First-principles data

With ωB97M-V/C-PCM//B3LYP-D4, we obtain for Si-Si bond oxidation by Br$_{2}$ in water (silicon cluster model Si(SiH$_{3}$)(OH)$_{2}$-SiH$_{3}$) (oxidation in a single elementary step, 1 molar etchant, 3 more waters included explicitly) (remark: this method missed its lab check) a complexation free energy at 25 °C (reactant complex minus separated reactants) of 20.6 kJ mol⁻¹, an activation Gibbs energy ΔG‡ with respect to separated reactants, 2 Si–Br bonds forming as Si–Si and Br–Br bonds break, 25 °C of 69.9 kJ mol⁻¹ and a ΔG of the product complex vs. separated reactants (25 °C) of -331.7 kJ mol⁻¹.
Calculations on HF attack in aqueous solution that breaks the Si–Si bond of the silicon model compound SiH$_{3}$-SiH$_{3}$ (6 added explicit waters, c(etchant) = 1 mol/L, along the associative path) with DLPNO-CCSD(T)/CBS//B3LYP-D4 plus ωB97M-V/SMD solvation (remark: this method missed its lab check) yield a complexation free energy at 25 °C (reactant complex minus separated reactants) of 32.5 kJ mol⁻¹, a ΔG$_{TS1}$ relative to the sum of the isolated reactants (Si–F bond making, T = 25 °C) of 95.7 kJ mol⁻¹, a ΔG$_{IM}$ relative to the sum of the isolated reactants (adduct intermediate, T = 25 °C) of 83.0 kJ mol⁻¹, a ΔG‡ of TS2 for Si–Si scission with 2 H transfers at 25 °C, measured from the separated reactants of 103.9 kJ mol⁻¹ and a ΔG of the product complex vs. separated reactants (25 °C) of -55.7 kJ mol⁻¹.
Calculations on Si–Ge bond oxidation in Si(GeH$_{3}$)(OH)$_{2}$-GeH$_{3}$ (SiGe model cluster) by aqueous HO$_{2}$⁻ (1 M etchant, +4 explicit H2O, multi-step oxidation) with PBE0-D3(BJ)/SMD//B3LYP-D4 (remark: this method missed its lab check) yield a complexation free energy at 25 °C (reactant complex minus separated reactants) of -20.2 kJ mol⁻¹, a ΔG$_{TS1}$ relative to the sum of the isolated reactants (Si–O bond making, T = 25 °C) of 25.1 kJ mol⁻¹, a ΔG$_{IM}$ relative to the sum of the isolated reactants (adduct intermediate, T = 25 °C) of -3.6 kJ mol⁻¹, a Gibbs free energy of TS2 (Ge–O bond formation, Si–Ge and O–O bond cleavage, H transfer) relative to the separated reactants at 25 °C of 10.4 kJ mol⁻¹ and a ΔG of the product complex vs. separated reactants (25 °C) of -468.4 kJ mol⁻¹.
Calculations on the aqueous oxidation of the Si-H bond of Si(OH)3-H by peracetic acid with HF (3 further explicit waters, etchant at 1 mol/L, its parts already together, multistep oxidation) with PBE0-D3(BJ)/SMD//B3LYP-D4 (remark: this method missed its lab check) yield a complexation free energy at 25 °C (reactant complex minus separated reactants) of 7.6 kJ mol⁻¹, a free energy of activation from the separated reactants to the first transition state at 25 °C (Si–O bond formation with 2 hydrogen transfers) of 61.8 kJ mol⁻¹, a ΔG$_{IM}$ relative to the sum of the isolated reactants (adduct intermediate, T = 25 °C) of 54.7 kJ mol⁻¹, a G(TS2) − G(separated reactants) at 25 °C (TS2: H–O formation, Si–H and O–O cleavage) of 80.2 kJ mol⁻¹ and a ΔG of the product complex vs. separated reactants (25 °C) of -458.4 kJ mol⁻¹.
Calculations on the H$_{3}$PO$_{4}$-assisted hydrolysis of the Si–H bond in SiH$_{3}$-H in aqueous solution (3 more waters included explicitly, 1 mol dm⁻³ etchant, proceeds directly with no adduct) with ωB97M-V/C-PCM//B3LYP-D4 (remark: this method missed its lab check) yield a complexation free energy at 25 °C (reactant complex minus separated reactants) of 31.4 kJ mol⁻¹, a relative Gibbs free energy of the TS for Si–O formation, Si–H cleavage and 4 H transfers at 25 °C (separated reactants = 0) of 136.0 kJ mol⁻¹ and a ΔG of the product complex vs. separated reactants (25 °C) of -34.3 kJ mol⁻¹.
Calculations on HO$_{2}$⁻ cleavage of the Si-O bond in Si(CH$_{3}$)$_{2}$(OH)-OSi(OH)$_{3}$, a cluster model of low-k organosilicate glass, in aqueous solution with the O-O bond of HO$_{2}$⁻ retained (3 added explicit waters, c(etchant) = 1 mol/L, along the associative path) with LC-ωPBE-D3(BJ)/SMD//B3LYP-D4 (remark: this method missed its lab check) yield a complexation free energy at 25 °C (reactant complex minus separated reactants) of -16.6 kJ mol⁻¹, a G$_{rel}$ of the Si–O bond-forming, H-transfer transition state TS1 (25 °C, zero at separated reactants) of 46.8 kJ mol⁻¹, a ΔG$_{IM}$ relative to the sum of the isolated reactants (adduct intermediate, T = 25 °C) of 32.7 kJ mol⁻¹, a G$_{rel}$(TS2) at 25 °C (Si–O bond rupture, isolated reactants = 0) of 51.6 kJ mol⁻¹ and a ΔG of the product complex vs. separated reactants (25 °C) of 3.5 kJ mol⁻¹.
With PBE0-D3(BJ)/SMD//B3LYP-D4, we obtain for cleavage of the Si-C bond in Si(OH)$_{3}$-CH$_{2}$F by aqueous F⁻, a cluster model for as-deposited and plasma-treated low-k dielectrics (3 added explicit waters, c(etchant) = 1 mol/L, along the associative path) (remark: this method missed its lab check) a complexation free energy at 25 °C (reactant complex minus separated reactants) of 3.6 kJ mol⁻¹, a ΔG$_{TS1}$ relative to the sum of the isolated reactants (Si–F bond making, T = 25 °C) of 35.4 kJ mol⁻¹, a ΔG$_{IM}$ relative to the sum of the isolated reactants (adduct intermediate, T = 25 °C) of 26.0 kJ mol⁻¹, a relative free energy of TS2 at 25 °C (Si-C cleavage and H transfer, separated reactants taken as zero) of 134.2 kJ mol⁻¹ and a ΔG of the product complex vs. separated reactants (25 °C) of -74.8 kJ mol⁻¹.
With ωB97M-V/SMD//B3LYP-D4, we obtain for the aqueous cleavage of the Al-O bond of AlF2(H2O)-OAl(OH)2(H2O) (a cluster model of Al2O3) by OH⁻ (3 further explicit waters, etchant at 1 mol/L, hydrolysis) (remark: this method missed its lab check; includes the metal's uptake of water; the metal may hold too few waters; forms with a further bridge, which can be much lower, were left out) a complexation free energy at 25 °C (reactant complex minus separated reactants) of -65.0 kJ mol⁻¹.
Calculations on H3PO4 attack on an AlCl2(H2O)-OAl(OH)2(H2O) cluster representing Al2O3 with Al–O bond rupture in aqueous medium (with 3 extra explicit water molecules and 1 M etchant, route where the new group first attaches to the metal) with r2SCAN-D4/SMD//B3LYP-D4 (remark: this method missed its lab check; includes the metal's uptake of water; the metal may hold too few waters; forms with a further bridge, which can be much lower, were left out) yield a complexation free energy at 25 °C (reactant complex minus separated reactants) of -55.5 kJ mol⁻¹, a ΔG$_{TS1}$ relative to the sum of the isolated reactants (Al–O bond making, T = 25 °C) of -23.6 kJ mol⁻¹, a ΔG of the intermediate vs. separated reactants (bond intact, new ligand other than H2O on the metal, 25 °C) of -55.3 kJ mol⁻¹, a G$_{rel}$(TS2) at 25 °C (Al–O bond rupture, isolated reactants = 0) of -24.8 kJ mol⁻¹ and a ΔG of the product complex vs. separated reactants (25 °C) of -55.5 kJ mol⁻¹.
Calculations on the aqueous cleavage of the Si-N bond of Si(SiH3)2(NH2)-NHSiH3 (a cluster model of silicon-rich nitride) by water (helped by H3PO4) (3 added explicit waters, c(etchant) = 1 mol/L, along the associative path) with ωB97M-V/SMD//B3LYP-D4 (remark: this method missed its lab check) yield a complexation free energy at 25 °C (reactant complex minus separated reactants) of 1.2 kJ mol⁻¹, a ΔG(INT1, adduct) at 25 °C relative to separated reactants of -9.5 kJ mol⁻¹, a ΔG(separated reactants → TS2) at 25 °C (H transfer) of 4.7 kJ mol⁻¹, a ΔG(IM2) relative to isolated reactants (adduct, T = 25 °C) of -26.4 kJ mol⁻¹, a Gibbs free energy of TS3 (Si-O bond formation) relative to the separated reactants at 25 °C of 9.4 kJ mol⁻¹ and a G$_{rel}$ of the 3rd intermediate (adduct, T = 25 °C, zero at isolated reactants) of 4.1 kJ mol⁻¹.
With r2SCAN-D4/SMD//B3LYP-D4, we obtain for joint attack of aqueous H$_{3}$PO$_{4}$ and H$_{3}$O⁺ on cluster-modeled low-k organosilicate (Si(CH$_{3}$)(OH)$_{2}$-OSi(OH)$_{3}$) with Si-O bond rupture (reactants plus 3 explicit H2O, preformed etchant complex conc. 1 M, associative mechanism) (remark: this method missed its lab check) a complexation free energy at 25 °C (reactant complex minus separated reactants) of 6.3 kJ mol⁻¹, a G$_{rel}$ of the Si–O bond-forming, H-transfer transition state TS1 (25 °C, zero at separated reactants) of 58.7 kJ mol⁻¹, a ΔG(INT1, adduct) at 25 °C relative to separated reactants of 45.0 kJ mol⁻¹, a ΔG(separated reactants → TS2) at 25 °C (H transfer) of 70.1 kJ mol⁻¹, a ΔG(IM2) relative to isolated reactants (adduct, T = 25 °C) of 72.5 kJ mol⁻¹ and a Gibbs free energy of TS3 (Si-O bond cleavage) relative to the separated reactants at 25 °C of 80.7 kJ mol⁻¹.
With ωB97M-V/SMD//B3LYP-D4, we obtain for OH⁻/N(CH$_{3}$)$_{4}$⁺ etching of the Si-H bond of Si(OH)$_{3}$-H in water (reactants plus 3 explicit H2O, preformed etchant complex conc. 1 M, associative mechanism) (remark: this method missed its lab check) a complexation free energy at 25 °C (reactant complex minus separated reactants) of -19.2 kJ mol⁻¹, a ΔG$_{TS1}$ relative to the sum of the isolated reactants (Si–O bond making, T = 25 °C) of 28.9 kJ mol⁻¹, a ΔG$_{IM}$ relative to the sum of the isolated reactants (adduct intermediate, T = 25 °C) of 4.3 kJ mol⁻¹, a Gibbs free energy ΔG at 25 °C of the second transition state, in which the Si–H bond breaks and hydrogen is transferred, referenced to infinitely separated reactants of 32.2 kJ mol⁻¹ and a ΔG of the product complex vs. separated reactants (25 °C) of -100.1 kJ mol⁻¹.
Calculations on the aqueous-phase F⁻ plus NH$_{4}$⁺ step cleaving the Ge-Ge bond of Ge(GeH$_{3}$)$_{3}$-GeH$_{3}$ (cluster representation of germanium) (reactants plus 3 explicit H2O, preformed etchant complex conc. 1 M, direct non-adduct route) with ωB97M-V/C-PCM//B3LYP-D4 (remark: this method missed its lab check) yield a complexation free energy at 25 °C (reactant complex minus separated reactants) of 52.1 kJ mol⁻¹, a ΔG of the intermediate vs. separated reactants (bond broken, new group bound to the center, 25 °C) of 148.3 kJ mol⁻¹, a ΔG(separated reactants → TS2) at 25 °C (H transfer) of 176.1 kJ mol⁻¹ and a ΔG of the product complex vs. separated reactants (25 °C) of 86.0 kJ mol⁻¹.
With LC-ωPBE-D3(BJ)/SMD//B3LYP-D4, we obtain for the aqueous cleavage of the Si-O bond of Si(CH3)F2-OSiH3 (a cluster model of a low-k organosilicate) by acid hydrolysis with H3O⁺ (3 further explicit waters, etchant at 1 mol/L, associative path) (remark: this method missed its lab check; probably too high, as the hydronium must stay beside the bond) a complexation free energy at 25 °C (reactant complex minus separated reactants) of 39.6 kJ mol⁻¹, a ΔG(INT1, adduct) at 25 °C relative to separated reactants of 88.1 kJ mol⁻¹, a ΔG(separated reactants → TS2) at 25 °C (H transfer) of 96.2 kJ mol⁻¹, a ΔG(IM2) relative to isolated reactants (adduct, T = 25 °C) of 87.6 kJ mol⁻¹ and a ΔG of the product complex vs. separated reactants (25 °C) of 59.0 kJ mol⁻¹.
With ωB97M-V/SMD//B3LYP-D4, we obtain for Si(OSiH$_{3}$)(OH)$_{2}$–OSiH$_{3}$ + H2O (aqueous Si–O cleavage, SiO$_{2}$ cluster model) (no extra explicit waters, [etchant] = 1 mol/L, by an associative mechanism) (remark: this method missed its lab check) a complexation free energy at 25 °C (reactant complex minus separated reactants) of 8.4 kJ mol⁻¹, a ΔG$_{TS1}$ relative to the sum of the isolated reactants (Si–O bond making, T = 25 °C) of 102.8 kJ mol⁻¹, a ΔG$_{IM}$ relative to the sum of the isolated reactants (adduct intermediate, T = 25 °C) of 93.9 kJ mol⁻¹, a G(TS2) − G(separated reactants) for Si–O bond breaking with H transfer at 25 °C of 143.2 kJ mol⁻¹ and a ΔG of the product complex vs. separated reactants (25 °C) of 32.6 kJ mol⁻¹.
With DLPNO-CCSD(T)/CBS//B3LYP-D4 plus ωB97M-V/SMD solvation, we obtain for scission of the Si–P linkage in SiF$_{3}$–PH$_{2}$ (cluster representing Si:P) by the HF$_{2}$⁻ anion in water (3 added explicit waters, c(etchant) = 1 mol/L, along the associative path) (remark: this method missed its lab check) a complexation free energy at 25 °C (reactant complex minus separated reactants) of 36.7 kJ mol⁻¹, a ΔG(INT1, adduct) at 25 °C relative to separated reactants of -13.6 kJ mol⁻¹, a ΔG$_{TS2}$ (Si-F bond forming + H transfer, T = 25 °C, relative to the free reactants) of 13.7 kJ mol⁻¹, a ΔG(IM2) relative to isolated reactants (adduct, T = 25 °C) of -1.8 kJ mol⁻¹, a G(TS3, 2 H transfers) − ΣG(isolated reactants) at 25 °C of 6.5 kJ mol⁻¹ and a G$_{rel}$ of the 3rd intermediate (adduct, T = 25 °C, zero at isolated reactants) of -95.4 kJ mol⁻¹.
With LC-ωPBE-D3(BJ)/SMD//B3LYP-D4, we obtain for the wet-etch step in which aqueous OH⁻ breaks the Si-O bond of the SiO$_{2}$ cluster model Si(OH)F$_{2}$-OSiH$_{3}$ (2 added explicit waters, c(etchant) = 1 mol/L, along the associative path) (remark: this method missed its lab check) a complexation free energy at 25 °C (reactant complex minus separated reactants) of -44.3 kJ mol⁻¹, a free energy of activation from the separated reactants to the first transition state at 25 °C (Si–O bond formation with 2 hydrogen transfers) of 7.5 kJ mol⁻¹, a ΔG$_{IM}$ relative to the sum of the isolated reactants (adduct intermediate, T = 25 °C) of -64.3 kJ mol⁻¹, a G$_{rel}$(TS2) at 25 °C (Si–O bond rupture, isolated reactants = 0) of -8.5 kJ mol⁻¹ and a ΔG of the product complex vs. separated reactants (25 °C) of -53.7 kJ mol⁻¹.
With ωB97M-V/SMD//B3LYP-D4, we obtain for In–P bond cleavage in In(OH)$_{2}$(H$_{2}$O)-PH$_{2}$ (a cluster model of InP) by HF in aqueous solution (microsolvated by 6 extra waters, 1 mol/L etchant, metal binds the entering ligand first) (remark: this method missed its lab check; includes the metal's uptake of water; the metal may hold too few waters) a complexation free energy at 25 °C (reactant complex minus separated reactants) of -37.0 kJ mol⁻¹, a Gibbs free energy of the first transition state (H transfer) relative to the separated reactants at 25 °C of 38.4 kJ mol⁻¹, a G$_{rel}$(INT1), separated-reactant reference, intact bond and no new group other than water on the metal, 25 °C of -0.3 kJ mol⁻¹, a ΔG of TS2 relative to the separated reactants (In–F formation and In–O cleavage, 25 °C) of 19.3 kJ mol⁻¹, a ΔG(IM2) relative to isolated reactants (bond unbroken, new metal-bound group other than H₂O, T = 25 °C) of -16.2 kJ mol⁻¹ and a ΔG of the product complex vs. separated reactants (25 °C) of -20.8 kJ mol⁻¹.
Calculations on the B(OH)$_{2}$-OSi(OH)$_{3}$ + HF$_{2}$⁻ reaction in water (B–O cleavage, borosilicate glass cluster model) (2 added explicit waters, c(etchant) = 1 mol/L, along the associative path) with ωB97M-V/C-PCM//B3LYP-D4 (remark: this method missed its lab check) yield a complexation free energy at 25 °C (reactant complex minus separated reactants) of -1.5 kJ mol⁻¹, a ΔG$_{TS1}$ relative to the sum of the isolated reactants (B–F bond making, T = 25 °C) of 52.6 kJ mol⁻¹, a ΔG$_{IM}$ relative to the sum of the isolated reactants (adduct intermediate, T = 25 °C) of 1.2 kJ mol⁻¹, a G(TS2) − G(separated reactants) for B–O bond breaking with H transfer at 25 °C of 32.5 kJ mol⁻¹ and a ΔG of the product complex vs. separated reactants (25 °C) of -18.8 kJ mol⁻¹.
With r2SCAN-D4/SMD//B3LYP-D4, we obtain for the reaction of H$_{2}$O$_{2}$ with Ga(OH)F(H$_{2}$O)–OGa(OH)$_{2}$(H$_{2}$O) (model compound for Ga$_{2}$O$_{3}$) in water that cleaves the Ga–O linkage but not the reagent's O–O bond (microsolvated by 3 extra waters, 1 mol/L etchant, metal binds the entering ligand first) (remark: this method missed its lab check; includes the metal's uptake of water; the metal may hold too few waters; forms with a further bridge, which can be much lower, were left out) a complexation free energy at 25 °C (reactant complex minus separated reactants) of -30.2 kJ mol⁻¹, a ΔG$_{TS1}$ relative to the sum of the isolated reactants (Ga–O bond making, T = 25 °C) of -5.3 kJ mol⁻¹, a Gibbs free energy of the first intermediate (bond intact, new non-water ligand on the metal) relative to the separated reactants at 25 °C of -20.4 kJ mol⁻¹, a Gibbs energy ΔG at 25 °C of transition state 2 (2 hydrogen transfers) referenced to infinitely separated reactants of -6.0 kJ mol⁻¹, a ΔG(IM2) relative to isolated reactants (bond unbroken, new metal-bound group other than H₂O, T = 25 °C) of -27.0 kJ mol⁻¹ and a ΔG(isolated reactants → TS3) at 25 °C with Ga-O bond breaking and H transfer in TS3 of 5.1 kJ mol⁻¹.
With LC-ωPBE-D3(BJ)/SMD//B3LYP-D4, we obtain for Si-O acid hydrolysis of Si(OH)$_{2}$F-OH by H$_{3}$O⁺(aq) (3 added explicit waters, c(etchant) = 1 mol/L, along the associative path) (remark: this method missed its lab check; probably too high, as the hydronium must stay beside the bond) a complexation free energy at 25 °C (reactant complex minus separated reactants) of 31.7 kJ mol⁻¹, a ΔG(INT1, adduct) at 25 °C relative to separated reactants of 65.5 kJ mol⁻¹, a ΔG(IM2) relative to isolated reactants (adduct, T = 25 °C) of 60.0 kJ mol⁻¹, a G$_{rel}$ of the 3rd intermediate (adduct, T = 25 °C, zero at isolated reactants) of 64.7 kJ mol⁻¹, a G$_{rel}$ of the 4th TS (Si–O bond-breaking step, 25 °C, separated reactants as reference) of 68.4 kJ mol⁻¹ and a ΔG of the product complex vs. separated reactants (25 °C) of 29.5 kJ mol⁻¹.
With LC-ωPBE-D3(BJ)/SMD//B3LYP-D4, we obtain for the cleavage of the Ge–Si bond by aqueous F⁻ in the Ge(SiH$_{3}$)(OH)F-SiH$_{3}$ cluster model of SiGe (3 added explicit waters, c(etchant) = 1 mol/L, along the associative path) (remark: this method missed its lab check) a complexation free energy at 25 °C (reactant complex minus separated reactants) of 28.2 kJ mol⁻¹, a ΔG(INT1, adduct) at 25 °C relative to separated reactants of 22.0 kJ mol⁻¹, a ΔG of TS2 relative to the separated reactants (Ge–O formation and Ge–Si cleavage, 25 °C) of 148.3 kJ mol⁻¹, a relative free energy of the bond-cleaved second intermediate bearing a new group on its center (25 °C, sum of isolated reactants set to zero) of 144.4 kJ mol⁻¹, a ΔG(separated reactants → H-transfer TS3) at 25 °C of 140.2 kJ mol⁻¹ and a ΔG of the product complex vs. separated reactants (25 °C) of -11.5 kJ mol⁻¹.
With ωB97M-V/SMD//B3LYP-D4, we obtain for the aqueous cleavage of the Ge-Si bond of GeH2F-SiH3 (a cluster model of SiGe) by HF (3 further explicit waters, etchant at 1 mol/L, direct path with no adduct) (remark: this method missed its lab check) a complexation free energy at 25 °C (reactant complex minus separated reactants) of 20.5 kJ mol⁻¹, a free-energy barrier from the separated reactants at 25 °C for forming Ge–F and breaking Ge–Si with 3 H transfers of 159.3 kJ mol⁻¹ and a ΔG of the product complex vs. separated reactants (25 °C) of -8.0 kJ mol⁻¹.
Calculations on the aqueous cleavage of the Si-O bond of Si(OSi(OH)3)F2-OSi(OH)3 (a cluster model of SiO2) by H3PO4 (3 further explicit waters, etchant at 1 mol/L, associative path) with LC-ωPBE-D3(BJ)/SMD//B3LYP-D4 (remark: this method missed its lab check) yield a complexation free energy at 25 °C (reactant complex minus separated reactants) of 13.0 kJ mol⁻¹ and a ΔG$_{IM}$ relative to the sum of the isolated reactants (adduct intermediate, T = 25 °C) of 6.4 kJ mol⁻¹.